1. monoclinic Cd₅S₄Se₂Zn [Cm]: PBEsol harmonic average of the effective mass of holes over crystal directions 0.277 m_e, VRH shear modulus G 18.17 GPa, Hill-averaged Young's modulus 49.48 GPa, ν_H 0.361, polycrystalline P-wave velocity 4.054 km s⁻¹
2. tetragonal ordered Ba₀.₂₅Sr₀.₇₅ClI [I4mm]: LDA (remark: doubtful) harmonic average of the effective mass of holes over crystal directions 0.580 m_e
3. monoclinic Be₂N₃SbSi₂ [C2]: r²SCAN harmonic average of the effective mass of holes over crystal directions 0.667 m_e
4. rhombohedral ordered Sc₀.₅Al₀.₅N [R3̄m]: SCAN harmonic average of the effective mass of holes over crystal directions 0.461 m_e